Simulation summary

formula, symmetry, system, method, result
Nb3SBr6Cl, No. 8, "wavelength: 355, thickness: 2000, diameter: 50, bias: 3, gap: HSE06, bands: semilocal", "a photodiode's simulation (drift-diffusion, with HSE06's gap and AMSET on r2SCAN's bands)", photodiode cut-off frequency 0.17 GHz; QE at 355 nm 100 %; bandwidth × quantum efficiency 0.17 GHz; saturation current density J_sat 5.6 A/cm²
Ag2HgSI2, Cmc21, -, DFT (r2SCAN), heat of formation -0.3 eV atom⁻¹
Sc5Ti3N8, R-3m, -, "r2SCAN, from the optical spectrum", Drude plasma frequency 5.24 eV
Ti5NbC3(11-1) surface, No. 12, -, r2SCAN+rVV10, surface energy 3.1 J/m^2